With PBE, we obtain for ordered Zr₀.₅Ti₀.₅TaIr₂Si₂ in No. 6 (-1% biaxial strain in the (001) plane) a density of states within about 0.4 eV of the Fermi level of 0.504 states/eV per atom, an energy relative to the unstrained cell of 3.935 meV/atom and a mean in-plane stress, positive in tension of -4.097 GPa.

Calculations on ScSn2TaO6 in Pmm2 with PBE (remark: doubtful) yield a lattice constant c of 4.563 Å.

With LDA, we obtain for defect chalcopyrite HgGa₂Se₄ (-2% biaxial strain in the (001) plane) a calculated smallest direct gap of 0.830 eV. In experiments on unstrained HgGa2Se4 (thiogallate, I-4), the smallest direct gap is 1.95 eV (300 K, optical).

Calculations on TiNbRu₄ in No. 216 with LDA (remark: doubtful: it includes the strain energy of another functional's geometry) yield an energy of formation of -0.1 eV per atom.

With PBEsol+SOC, we obtain for Ge4Sn in I-4m2 a density of states within about 0.2 eV of the Fermi level of 0.056 states/eV per atom.

Calculations on L12 FeCu3 in Pm-3m with MACE-MPA-0 (machine-learned potential) (remark: not the ground state; without LO-TO splitting) yield a top optical phonon of 226 cm⁻¹.

With PBE, we obtain for LiAgClBr in No. 123 (+2.4% biaxial strain in the (100) plane) (remark: without LO-TO splitting) a top optical phonon of 135 cm⁻¹.

Calculations on ordered Ga₀.₇₅Al₀.₂₅N in No. 6 (-3% biaxial strain in the (001) plane) with GFN1-xTB (tight binding) yield a volume of 12 Å³ per atom.

Calculations on Ga2Al2P3As in Pm (+2.4% biaxial strain in the (100) plane) with PBE+D3(BJ) yield a volume of 22 Å³ per atom.

With MACE-MPA-0 (machine-learned potential), we obtain for HfNbSiGeO₈ in No. 119 an energy of formation of -2.7 eV per atom.

Calculations on VReTe₄ in No. 187 (at 3 GPa) with optB86b-vdW (remark: doubtful) yield a density of states at the Fermi level of 0.805 states/eV per atom.

Calculations on Cd₄Zn₂S₅Te in No. 156 with Stillinger-Weber (force field) yield a lowest optical phonon at the zone centre (negative if imaginary) of 40.67 cm⁻¹.